Calculated properties

crystal	case	theory	remark	result
bare, distorted (100) surface of cubic TaN	surface Ta atom (bonded to 5 N, and to 2 C of the adsorbate; 0.6 Å below the adsorbate-free surface's top heavy atom) beside intact adsorbed thiophene, adsorbate coverage of 0.65 per nm²	PBEsol ΔSCF on r2SCAN+rVV10 geometries	its lab check passed, but had no case like this; the thin slab distorts; the surface is metastable, as it has a lower form; the slab is probably too thin, so it may be 0.4 eV off; its calibration, in a metal, may not carry over	Ta 4f7/2 binding energy (referenced to the Fermi level, calibrated to one measured line) 23.77 eV
bare Ru(0001)	Ta atom (bonded to 4 N, and to Ru of the surface) of intact adsorbed Ta(NtBu)(NEt2)3, coverage 0.63 per nm²	RPBE ΔSCF on r2SCAN+rVV10 geometries	its lab check passed, but had no case like this; its calibration, in a metal, may not carry over; less sure for a transition metal in a compound	Ta 4f7/2 binding energy (referenced to the Fermi level, calibrated to one measured line) 23.32 eV
uncovered (110) face of tantalum	surface Ta atom (bonded to 2 H and 10 Ta, and to C and Si of the adsorbate; 0.2 Å above the adsorbate-free surface's top heavy atom) beside the adsorbed product of the step SiHMe3 → SiMe3* + H*, adsorbate coverage of 0.81 per nm²	r2SCAN ΔSCF on r2SCAN+rVV10 geometries	its lab check passed, but had no case like this; the product may have lower forms	Ta 4f7/2 binding energy (referenced to the Fermi level, calibrated to one measured line) 22.28 eV; ΔEB(Ta 4f7/2) relative to the substrate line 0.71 eV; Ta 4f7/2 initial-state shift vs. the substrate line 0.78 eV; final-state component of the Ta 4f7/2 CLS (referenced to the substrate line) -0.07 eV